DFT results

Task: estimate the r2SCAN result for a Hf(V) center in V2MoSi in P42/mmc (1/16 substitution) (remark: doubtful: the average over energy may be far from the value at the Fermi level itself, and can even change the other way).
Answer: density of electronic states g(E) within roughly 0.4 eV on either side of the Fermi level 0.777 states/eV per atom

Task: estimate the r2SCAN+SOC result for a neutral Al(Ga) center in CoGa2Al6 in P31m (54 atoms/cell).
Answer: density of electronic states g(E) within roughly 0.4 eV on either side of the Fermi level 0.270 states/eV per atom

Task: estimate the HSE06 result for a Pd(Pt) center in CoPt3Se8 in R-3m (8.33% Pd doping).
Answer: density of electronic states g(E) within roughly 0.4 eV on either side of the Fermi level 0.240 states/eV per atom

Q: What does LDA give for famatinite-type Cu3AsSe4 (remark: doubtful: the average over energy may be far from the value at the Fermi level itself, and can even change the other way)?
A: The density of electronic states g(E) within roughly 0.4 eV on either side of the Fermi level is 0.393 states/eV per atom.

Q: What does optB88-vdW give for Y2IrNi in Fm-3m?
A: The density of electronic states g(E) within roughly 0.4 eV on either side of the Fermi level is 0.545 states/eV per atom.

Task: estimate the HSE06 result for Ba2ScZrO6 in Fm-3m.
Answer: density of electronic states g(E) within roughly 0.4 eV on either side of the Fermi level 0.531 states/eV per atom

Task: estimate the PBEsol result for a neutral Se interstitial in Pd5Se8 in I-4m2 (26-atom cell).
Answer: density of electronic states g(E) within roughly 0.4 eV on either side of the Fermi level 0.440 states/eV per atom

Q: What does HSE06 give for MgYAu2 in P63/mmc?
A: The density of electronic states g(E) within roughly 0.4 eV on either side of the Fermi level is 0.450 states/eV per atom.

Q: What does PBEsol give for As substituting for Si (site 4 of 4) in NbW3Si8 in P4/mmm (1 in 32)?
A: The density of electronic states g(E) within roughly 0.4 eV on either side of the Fermi level is 0.202 states/eV per atom.

Task: estimate the r2SCAN result for Ba2Pd4Zn3Ga in P-4m2.
Answer: density of electronic states g(E) within roughly 0.4 eV on either side of the Fermi level 0.423 states/eV per atom

Task: estimate the r2SCAN result for Hf3TiMo2C4N2 in C2.
Answer: density of electronic states g(E) within roughly 0.4 eV on either side of the Fermi level 0.335 states/eV per atom

Task: estimate the PBEsol result for an Al(Mn) center in PbMn2O6 in P-31m (1/6 substitution) (remark: not the ground state).
Answer: density of electronic states g(E) within roughly 0.4 eV on either side of the Fermi level 0.300 states/eV per atom, electron spin polarization in an energy window around E_F 78.56 %, net magnetic moment of the simulation cell (spin only) 13.81 μB and maximum local spin moment 2.304 μB

Q: What does optB86b-vdW give for Ga substituting for B in Hf2Ru6B in Fm-3m (1 in 4)?
A: The density of electronic states g(E) within roughly 0.4 eV on either side of the Fermi level is 1.086 states/eV per atom.

Task: estimate the r2SCAN result for a neutral v(Ge) center (5-fold site) in Sr2Au4ZnGe3 in P-4m2 (30 atoms/cell).
Answer: density of electronic states g(E) within roughly 0.4 eV on either side of the Fermi level 0.384 states/eV per atom

Q: What does r2SCAN give for a Cl(B) center in CuAl2-type dichromium boride (25% Cl doping)?
A: The density of electronic states g(E) within roughly 0.4 eV on either side of the Fermi level is 0.841 states/eV per atom.

Q: What does PBEsol give for Mn3Co4Si in I4/mmm?
A: The density of electronic states g(E) within roughly 0.4 eV on either side of the Fermi level is 0.588 states/eV per atom, the electron spin polarization in an energy window around E_F is 79.08 % and the maximum local spin moment is 2.821 μB.

Q: What does r2SCAN give for PdRu6 in C2/m?
A: The density of electronic states g(E) within roughly 0.4 eV on either side of the Fermi level is 1.069 states/eV per atom.

Task: estimate the r2SCAN result for P substituting for S in TaNb4Se2S2 in C2/m (1 in 6).
Answer: density of electronic states g(E) within roughly 0.4 eV on either side of the Fermi level 0.481 states/eV per atom

Task: estimate the r2SCAN+SOC result for Zr substituting for Hf (site 1 of 2) in Hf4C2AsTe in P-6m2 (1 in 16).
Answer: density of electronic states g(E) within roughly 0.4 eV on either side of the Fermi level 0.296 states/eV per atom

Q: What does PBEsol give for Ag substituting for Ge in diamond-cubic Ge in Fd-3m (1 in 32)?
A: The density of electronic states g(E) within roughly 0.4 eV on either side of the Fermi level is 0.190 states/eV per atom.

Q: What does LDA give for Ba5Mg4Au4 in P-1?
A: The density of electronic states g(E) within roughly 0.4 eV on either side of the Fermi level is 0.721 states/eV per atom.

Task: estimate the r2SCAN result for CoPt2 in I4/mmm.
Answer: density of electronic states g(E) within roughly 0.4 eV on either side of the Fermi level 0.757 states/eV per atom, electron spin polarization in an energy window around E_F -47.84 % and maximum local spin moment 2.241 μB

Q: What does r2SCAN+SOC give for Bi substituting for Sn (next to 3 Ag and 6 Lu) in LuAgSn in P31m (1 in 9)?
A: The density of electronic states g(E) within roughly 0.4 eV on either side of the Fermi level is 0.230 states/eV per atom.

Q: What does PBEsol give for Mg4Ir2GeSi in P-6m2?
A: The density of electronic states g(E) within roughly 0.4 eV on either side of the Fermi level is 0.275 states/eV per atom.